First-principles data

Within DFT (r2SCAN), BaVRuO₆ in P312, No. 149 (remark: not the ground state) is found to have a magnetic moment per atom of 0.33 μ_B/atom.
La₃MnGa₃Ge₂(101̄0) surface in P6̄2m, No. 189 (6.2 Å film) was studied in DFT (PBEsol) (remark: not the ground state), where its magnetic moment per atom equals 0.33 μ_B/atom.